HSE06 with spin–orbit coupling predicts that conduction-band electrons in Sr<sub>4</sub>PtTi<sub>3</sub>O<sub>12</sub> (P4/m, tetragonal) has a 900 K Seebeck coefficient when doped to 1e+18 carriers per cubic centimeter of -618 uV/K, a 900 K Seebeck coefficient when doped to 1e+19 carriers per cubic centimeter of -420 uV/K, a 900 K Seebeck coefficient when doped to 1e+20 carriers per cubic centimeter of -231 uV/K and a 900 K Seebeck coefficient when doped to 1e+21 carriers per cubic centimeter of -101 uV/K. r²SCAN predicts that TaO2 (I41/a) (at 600 K) has a force from third-order IFCs as % of that from second-order IFCs at classical thermal displacements of 22 and a percentage contribution of four-phonon processes to the scattering of heat-carrying phonons of 9.